{"compound": "Ba2MgAu6Al intermetallic", "system": "thin (11-20)-oriented layer, with a thickness of about 10 Å, orientation given in the ordered crystal's own axes", "method": "PBEsol", "theoretical band-gap energy [eV]": 0.00}
{"compound": "mercury zinc selenide (HgZn3Se4)", "space_group": "#156", "system": "(11-20) facet, 10.1-Å-thick slab", "method": "PBEsol", "EA [eV]": 4.24}
{"compound": "HfSnS2Se2", "space_group": "#5", "system": "chlorine substitutional on sulfur (ClS) (3-fold site), site fraction 1/8", "method": "PBEsol", "D(E) averaged from about 0.4 eV below to about 0.4 eV above EF [states/eV per atom]": 0.170}
{"compound": "Ba3SiO", "space_group": "#140", "method": "r2SCAN", "remark": "doubtful: the gap is so narrow that the bands may be inverted", "me* [m_0]": 0.15}
{"compound": "wurtzite InSb", "space_group": "#186", "system": "palladium substitutional on indium (PdIn), x_Pd = 12.5%", "method": "r2SCAN", "unit-cell edge length a [Å]": 4.573, "length of lattice vector c [Å]": 7.529, "average bond length at the dopant site (4 nearest neighbors) [Å]": 2.606, "ΔV/V (per-atom volumes) [%]": -3.371}
{"compound": "Zr4N3", "space_group": "R3m", "system": "neutral N vacancy (site 3 of 3), 28-atom cell", "method": "r2SCAN", "D(E) averaged from about 0.4 eV below to about 0.4 eV above EF [states/eV per atom]": 0.477}
{"compound": "BaPdSb2", "space_group": "P21/m", "system": "neutral B interstitial, 32-atom cell, from the pure elements", "method": "r²SCAN+SOC", "remark": "doubtful: it includes the strain energy of another functional's geometry", "defect formation energy [eV]": 3.12}
{"compound": "scandium manganese palladium germanide (Sc3Mn2PdGe3)", "space_group": "#38", "system": "(010) facet, 22.5-Å-thick slab", "method": "vdW-DF2", "remark": "not the ground state; doubtful: it includes the strain energy of another functional's geometry", "γ_surf [J/m2]": 1.45}
{"compound": "Ac2FeN3", "space_group": "Immm", "system": "Ti substituting for Fe, 1 in 6", "method": "HISS", "remark": "doubtful", "net spin magnetic moment per cell [Bohr magnetons]": 2}
{"compound": "iron hafnium silicide (Fe2Hf3Si4)", "space_group": "#12", "system": "(010) facet, 3.9-Å-thick slab", "method": "r2SCAN", "remark": "doubtful: the reference from which the result counts may be unsound", "γ_surf [J/m2]": 1.92}
{"compound": "Cu2Al3", "space_group": "P-3m1", "system": "Ga substituting for Cu, 1 in 12", "method": "HSE06", "D(E) averaged from about 0.4 eV below to about 0.4 eV above EF [states/eV per atom]": 0.239}
{"compound": "In2Ga3N3As2", "space_group": "#8", "system": "(010) facet, 5.4-Å-thick slab", "method": "PBEsol", "EA [eV]": 4.45}